First-principles data

When In<sub>6</sub>NP<sub>4</sub>As (P3m1) is calculated with GFN1-xTB (tight binding), the bulk modulus is 63 GPa. We ran rVV10 on Rb<sub>4</sub>SSe (R-3m) and found that its bulk modulus is 17 GPa. We ran DFT-PBEsol on Ba2NiAgN (P4/mmm) and found that its bulk modulus is 60 GPa. We ran DFT-PBEsol on LuNbS4 (C2/c) and found that its bulk modulus is 84 GPa. When AlVO4 (F-43m) is calculated with MACE-MPA-0 (machine-learned potential), the bulk modulus is 94 GPa. When CdAlSbSe (R3m) is calculated with MACE-MPA-0+D3(BJ) (machine-learned potential), the bulk modulus is 50 GPa. We ran DFT-PBEsol on YAlSi2O7 (C2) and found that its bulk modulus is 158 GPa. When TiTa<sub>2</sub>W<sub>3</sub> (P2/m) is calculated with MACE-MPA-0 (machine-learned potential), the bulk modulus is 256 GPa.